[vdW-DF2] LaScNi4 [F-43m]: DOS near E_F (about ±0.4 eV) = 0.716 states/eV per atom
[PBEsol] PtNb2S6, 2D sheet: DOS near E_F (about ±0.4 eV) = 0.169 states/eV per atom
[HISS] Ge6Si5C3 [Cm], neutral Ge interstitial, 28-atom cell: DOS near E_F (about ±0.4 eV) = 0.070 states/eV per atom
[optB86b-vdW] Mg4CuGa [C2/c]: DOS near E_F (about ±0.4 eV) = 0.393 states/eV per atom
[PBEsol] SrCaMg4Ag2 [No. 25]: DOS near E_F (about ±0.4 eV) = 0.610 states/eV per atom
[rSCAN] TiIrCuAl6 [No. 99], neutral titanium-on-iridium antisite defect, 36 atoms per supercell: DOS near E_F (about ±0.4 eV) = 0.441 states/eV per atom
[r2SCAN] D022 VPt3, arsenic atom occupying a platinum lattice site (site 2 of 2), substitution level 1/24: DOS near E_F (about ±0.4 eV) = 0.756 states/eV per atom, spin polarisation near the Fermi level = 41.75 %, max. atomic spin moment m_s = 1.519 Bohr magnetons
[HSE06] Ag8In2Sn [No. 2], neutral tin-on-indium antisite defect, 33 atoms per supercell: DOS near E_F (about ±0.4 eV) = 0.245 states/eV per atom
[r2SCAN] La2Pd2Cu [Immm]: DOS near E_F (about ±0.4 eV) = 0.714 states/eV per atom
[TASK] HfTi4NbN6 [No. 6], neutral interstitial boron atom, 24 atoms per supercell: DOS near E_F (about ±0.4 eV) = 0.371 states/eV per atom
[BEEF-vdW] Pt6Ge3Si [No. 12]: DOS near E_F (about ±0.4 eV) = 0.357 states/eV per atom
[r2SCAN+SOC] TiHf2NbC4 [No. 160], neutral hafnium-on-niobium antisite defect, 32 atoms per supercell: DOS near E_F (about ±0.4 eV) = 0.195 states/eV per atom